Calculated properties

MgO [Fm-3m], Sn on Mg's site, charge +1, spin 1/2, about Oh symmetry, nucleus: Mg with 6 O at 2.09 to 2.11 Å, 5.96 Å from the atom with the most spin, mean of 12 alike | r2SCAN on HSE06 geometries (remark: this charge is never the stable one; the isotropic part lacks core polarization) | isotropic ²⁵Mg hyperfine coupling a: -0.68 MHz | axial ²⁵Mg hyperfine coupling b (A∥ = a + 2b): -0.02 MHz